Compound  Case  Method  Remark  Effective phonon energy (charge -1, along the -1/-2 configuration coordinate) [meV]  Effective phonon energy (charge -2, along the -1/-2 configuration coordinate) [meV]
rhombohedral lanthanum aluminate  aluminum monovacancy, net spin 0 μB at charge -1 and 1 μB at charge -2  HISS  one charge is never the lowest (negative U); one vibration describes it poorly; such values missed their lab check  90  42